First-principles data

* amorphous In-Ga-Zn-O (In:Ga:Zn = 3:2:1), In atom (bonded to 5 O; 3.52 Å from the defect) at an O vacancy holding one H (charge +1; as H on metal; the missing O was bonded to 3 In; nearest metals In at 2.0 Å, In at 2.5 Å, In at 3.2 Å, In at 3.3 Å and Ga at 3.5 Å): r2SCAN meta-GGA (remark: not checked against measurements; a learned potential made the glass; without the cell's charged background, about 0.2 eV higher per unit of positive charge; with the core hole its sign may differ) ΔEB(In 1s, initial state) with respect to the pristine-film In average 0.10 eV, initial-state ΔBE(In 1s) vs. the same atom without the defect 0.15 eV
* amorphous In-Ga-Zn-O (In:Ga:Zn = 4:1:1), In atom (neighbours O at 2.09, 2.13, 2.14 and 2.19 Å; H at 1.95 Å; nearest metal In at 3.15 Å; 1.95 Å from the defect) at an O vacancy holding two H (charge +2; as one H on metal and a hydroxyl; the missing O was bonded to 3 In and 1 Zn; nearest metals In at 2.1 Å, In at 2.3 Å, Zn at 2.3 Å, In at 2.6 Å and Ga at 3.3 Å): r2SCAN meta-GGA (remark: not checked against measurements; a learned potential made the glass; without the cell's charged background, about 0.2 eV higher per unit of positive charge; with the core hole its sign may differ) ΔEB(In 1s, initial state) with respect to the pristine-film In average 0.52 eV, initial-state ΔBE(In 1s) vs. the same atom without the defect 0.26 eV
* amorphous ternary oxide containing indium and zinc in a mole ratio of 2 to 1, In atom (neighbours O at 2.08, 2.08, 2.09, 2.21 and 2.25 Å; nearest metal In at 3.14 Å; 2.89 Å from the defect) at interstitial H (charge +1; as a hydroxyl; nearest metals Zn at 2.4 Å, In at 2.6 Å, Zn at 2.8 Å, In at 2.9 Å and In at 2.9 Å): r2SCAN meta-GGA (remark: not checked against measurements; a learned potential made the glass; without the cell's charged background, about 0.2 eV higher per unit of positive charge; with the core hole its sign may differ) ΔEB(In 1s, initial state) with respect to the pristine-film In average 0.23 eV, initial-state ΔBE(In 1s) vs. the same atom without the defect 0.47 eV
* amorphous ternary oxide containing indium and gallium in a mole ratio of 3 to 1, In atom (bonded to 5 O and 1 H; to 6 O without the defect; 2.34 Å from the defect) at an O vacancy holding one H (charge -1; as H on metal; the missing O was bonded to 4 In; nearest metals In at 2.0 Å, In at 2.3 Å, In at 2.3 Å, In at 2.3 Å and In at 3.6 Å): r2SCAN meta-GGA (remark: not checked against measurements; a learned potential made the glass; it may ionize in a larger cell; metals trap two of the electrons, and in HSE06 such forms are almost never as stable as charge +1; without the cell's charged background, about 0.2 eV higher per unit of positive charge; with the core hole its sign may differ) ΔEB(In 1s, initial state) with respect to the pristine-film In average 0.40 eV, initial-state ΔBE(In 1s) vs. the same atom without the defect 0.46 eV
* amorphous In-Ga oxide (In:Ga = 2:1), In atom (with a share of the trapped electrons; neighbours O at 2.07, 2.12 and 2.21 Å; nearest metal Ga at 2.58 Å; 1.93 Å from the defect) at an O vacancy holding one H (charge -1; as H on metal; the missing O was bonded to 2 In and 2 Ga; nearest metals In at 1.9 Å, Ga at 1.9 Å, Ga at 2.1 Å, In at 2.6 Å and Ga at 3.5 Å): r2SCAN meta-GGA (remark: not checked against measurements; a learned potential made the glass; metals trap two of the electrons, and in HSE06 such forms are almost never as stable as charge +1; without the cell's charged background, about 0.2 eV higher per unit of positive charge; with the core hole its sign may differ) ΔEB(In 1s, initial state) with respect to the pristine-film In average 0.13 eV, initial-state ΔBE(In 1s) vs. the same atom without the defect -0.38 eV
* InGaZnO4 (amorphous, quench rate = 3 K/ps), In atom (bonded to 6 O; 3.89 Å from the defect) at an O vacancy with one H 2.2 Å away (charge -1; as H on metal; the missing O was bonded to 2 Ga and 1 Zn; the metals nearest to the vacant site are Ga at 1.6 Å, Ga at 1.6 Å, Zn at 2.1 Å, Ga at 3.2 Å and Zn at 3.4 Å): r2SCAN meta-GGA (remark: not checked against measurements; a learned potential made the glass; metals trap two of the electrons, and in HSE06 such forms are almost never as stable as charge +1; without the cell's charged background, about 0.2 eV higher per unit of positive charge; with the core hole its sign may differ) ΔEB(In 1s, initial state) with respect to the pristine-film In average -0.15 eV, initial-state ΔBE(In 1s) vs. the same atom without the defect -0.29 eV